{"compound": "Ca2VIr3", "space_group": "#194", "system": "molybdenum dopant on a vanadium site, 1-in-6 replacement", "method": "HISS", "DOS near EF (about ±0.4 eV) [states/eV per atom]": 0.443}